Simulation summary

Compound & System & Method & Remark & Result \\
\hline
4-layer-thick MoSe$_2$ sheet with an AbA-BcB-CaC-AbA stacking arrangement & atomic planes listed from the bottom, A/B/C for anions and a/b/c for cations & r²SCAN+rVV10 & not checked against measurements & site-averaged electrostatic potential difference φ_2 − φ_1 (layers indexed bottom to top) -40.6 mV; areal density of electrons transferred upward from layer 1 to layer 2 1.41 ×10¹² cm⁻²; site-averaged electrostatic potential difference φ_3 − φ_2 (layers indexed bottom to top) -49.8 mV; areal density of electrons transferred upward from layer 2 to layer 3 1.51 ×10¹² cm⁻²; site-averaged electrostatic potential difference φ_4 − φ_3 (layers indexed bottom to top) -55.6 mV; areal density of electrons transferred upward from layer 3 to layer 4 1.56 ×10¹² cm⁻² \\
a 3-layer stack of H-MoTe2 in AbA BcB CbC stacking & sites lettered from the bottom, anions in capitals & DFT-LDA & not checked against measurements & site-averaged electrostatic potential difference φ_2 − φ_1 (layers indexed bottom to top) -51.1 mV; site-averaged electrostatic potential difference φ_3 − φ_2 (layers indexed bottom to top) -15.9 mV \\
WS$_2$ (4 layers, stacking order AbA BcB CaC AcA) & atomic planes listed from the bottom, A/B/C for anions and a/b/c for cations & r²SCAN+rVV10 & not checked against measurements & site-averaged electrostatic potential difference φ_2 − φ_1 (layers indexed bottom to top) -46.6 mV; areal density of electrons transferred upward from layer 1 to layer 2 1.61 ×10¹² cm⁻²; site-averaged electrostatic potential difference φ_3 − φ_2 (layers indexed bottom to top) -55.1 mV; areal density of electrons transferred upward from layer 2 to layer 3 1.69 ×10¹² cm⁻²; site-averaged electrostatic potential difference φ_4 − φ_3 (layers indexed bottom to top) -7.4 mV; areal density of electrons transferred upward from layer 3 to layer 4 0.05 ×10¹² cm⁻² \\
5-layer WSe$_2$ with AbA CaC AcA CaC AbA stacking & atomic planes listed from the bottom, A/B/C for anions and a/b/c for cations & r²SCAN+rVV10 & not checked against measurements & site-averaged electrostatic potential difference φ_2 − φ_1 (layers indexed bottom to top) 53.8 mV; areal density of electrons transferred upward from layer 1 to layer 2 -1.49 ×10¹² cm⁻²; site-averaged electrostatic potential difference φ_3 − φ_2 (layers indexed bottom to top) 0.6 mV; areal density of electrons transferred upward from layer 2 to layer 3 0.01 ×10¹² cm⁻²; site-averaged electrostatic potential difference φ_4 − φ_3 (layers indexed bottom to top) -0.6 mV; areal density of electrons transferred upward from layer 3 to layer 4 -0.01 ×10¹² cm⁻² \\
a 3-layer stack of GaS in AbbA BaaB AbbA stacking & sites lettered from the bottom, anions in capitals & DFT-LDA & not checked against measurements & site-averaged electrostatic potential difference φ_2 − φ_1 (layers indexed bottom to top) 6.1 mV; site-averaged electrostatic potential difference φ_3 − φ_2 (layers indexed bottom to top) -6.1 mV \\
few-layer MoS$_2$ (N = 6, stacking order AbA BcB AbA BcB AbA BcB) & atomic planes listed from the bottom, A/B/C for anions and a/b/c for cations & optB86b-vdW & not checked against measurements & site-averaged electrostatic potential difference φ_2 − φ_1 (layers indexed bottom to top) -48.6 mV; site-averaged electrostatic potential difference φ_3 − φ_2 (layers indexed bottom to top) 56.8 mV; site-averaged electrostatic potential difference φ_4 − φ_3 (layers indexed bottom to top) -56.7 mV; site-averaged electrostatic potential difference φ_5 − φ_4 (layers indexed bottom to top) 56.5 mV; site-averaged electrostatic potential difference φ_6 − φ_5 (layers indexed bottom to top) -65.4 mV \\
a 6-layer stack of InSe in AbbA BccB AbbA BccB AbbA BccB stacking & sites lettered from the bottom, anions in capitals & rev-vdW-DF2 & not checked against measurements & site-averaged electrostatic potential difference φ_2 − φ_1 (layers indexed bottom to top) 11.6 mV; site-averaged electrostatic potential difference φ_3 − φ_2 (layers indexed bottom to top) 16.0 mV; site-averaged electrostatic potential difference φ_4 − φ_3 (layers indexed bottom to top) -11.0 mV; site-averaged electrostatic potential difference φ_5 − φ_4 (layers indexed bottom to top) 8.2 mV; site-averaged electrostatic potential difference φ_6 − φ_5 (layers indexed bottom to top) -31.9 mV \\
5-layer stack of BN in Ab Bc Cb Ac Cb stacking & atomic planes listed from the bottom, A/B/C for anions and a/b/c for cations & r²SCAN+rVV10 & not checked against measurements & site-averaged electrostatic potential difference φ_2 − φ_1 (layers indexed bottom to top) 142.2 mV; areal density of electrons transferred upward from layer 1 to layer 2 -3.29 ×10¹² cm⁻²; site-averaged electrostatic potential difference φ_3 − φ_2 (layers indexed bottom to top) 1.7 mV; areal density of electrons transferred upward from layer 2 to layer 3 -0.01 ×10¹² cm⁻²; site-averaged electrostatic potential difference φ_4 − φ_3 (layers indexed bottom to top) -121.6 mV; areal density of electrons transferred upward from layer 3 to layer 4 3.28 ×10¹² cm⁻² \\
4-layer stack of MoSi2N4 in AbBcBbA BcCaCcB CaAbAaC AbBcBbA stacking & atomic planes listed from the bottom, A/B/C for anions and a/b/c for cations & r²SCAN+rVV10 & not checked against measurements & site-averaged electrostatic potential difference φ_2 − φ_1 (layers indexed bottom to top) 132.8 mV; areal density of electrons transferred upward from layer 1 to layer 2 -2.64 ×10¹² cm⁻²; site-averaged electrostatic potential difference φ_3 − φ_2 (layers indexed bottom to top) 132.1 mV; areal density of electrons transferred upward from layer 2 to layer 3 -2.67 ×10¹² cm⁻²; site-averaged electrostatic potential difference φ_4 − φ_3 (layers indexed bottom to top) 126.2 mV; areal density of electrons transferred upward from layer 3 to layer 4 -2.65 ×10¹² cm⁻² \\
3-layer stack of GaSe in AbbA CaaC AccA stacking & atomic planes listed from the bottom, A/B/C for anions and a/b/c for cations & HSE06 on r²SCAN+rVV10 geometries & not checked against measurements & site-averaged electrostatic potential difference φ_2 − φ_1 (layers indexed bottom to top) 24.0 mV; site-averaged electrostatic potential difference φ_3 − φ_2 (layers indexed bottom to top) -8.8 mV \\
stack of α-In2Se3 (fourfold side down), α-In2Se3 (fourfold side down) and α-In2Se3 (fourfold side up) (bottom to top) in AbBcA CbBaC AcBbA stacking & atomic planes listed from the bottom, A/B/C for anions and a/b/c for cations & optB86b-vdW & not checked against measurements; rough, as the gap is nearly or fully closed & site-averaged electrostatic potential difference φ_2 − φ_1 (layers indexed bottom to top) -819.1 mV; site-averaged electrostatic potential difference φ_3 − φ_2 (layers indexed bottom to top) 82.5 mV \\